PBEsol on HSE06 geometries gives interstitial O in bixbyite In2O3 in Ia-3 (charge -1, spin 1/2, about C1 symmetry, nucleus: In with 7 O at 2.15 to 2.33 Å, 2.15 Å from the atom with the most spin) (remark: this charge is never the stable one) a quadrupole coupling eQVzz/h of ¹¹⁵In of 132 MHz and a net spin on the atom (in its Voronoi cell) of -0.003 electrons.

PBEsol on HSE06 geometries gives W on In's site next to a vacancy of Zn in InGaZnO4 in P2/m (Ga and Zn ordered in rows, charge +2, spin 1/2, on the In site with 6 O at a mean 2.19 Å, about C1 symmetry, nucleus: In with 6 O at 2.13 to 2.29 Å, 3.27 Å from the atom with the most spin) (remark: not fully relaxed) a quadrupole coupling eQVzz/h of ¹¹⁵In of 194 MHz and a net spin on the atom (in its Voronoi cell) of -0.001 electrons.